Calculated properties

Q: What does TASK give for Si on Hf's site near the interface of monoclinic HfO2(001) on amorphous SiO2 (5.8 Å into monoclinic HfO₂ from interface 1, site bonded to 7 O) (remark: one site in one model; its depth differs with its charge; the same calculation in HSE06 missed its lab check)?
A: The U_eff (q = 0) is 4.55 eV.

Q: What does HISS give for an O vacancy near the (1-100)-oriented 4H-SiC/SiO₂ interface (within a-SiO₂, 2.0 Å beyond interface 1, first shell of 2 Si) (remark: one site in one model; a nearby site is lower; a lower state of another sort isn't counted; the same calculation in HSE06 missed its lab check)?
A: The U_eff (q = +1) is -0.59 eV.

Task: estimate the HSE06 result for a Ge vacancy near the interface of SiO2 on Si0.75Ge0.25(110) strained to Si (8.7 Å into the Si0.75Ge0.25 from interface 1, at a site bonded to 2 Ge + 2 Si) (remark: one site in one model; this method missed its lab check).
Answer: U_eff (q = +1) 0.14 eV, U_eff (q = 0) 0.67 eV, U_eff (q = -1) 0.35 eV and U_eff (q = -2) 0.37 eV

Task: estimate the HSE06 result for oxygen vacancy (V_O) close to the interface between amorphous La₂O₃ and amorphous SiO₂ (within a-La₂O₃, 3.1 Å beyond interface 1, first shell of 4 La) (remark: one site in one model; not converged with the cell's size; a charge may be bound only by the small cell; this method missed its lab check).
Answer: U_eff (q = -1) 0.39 eV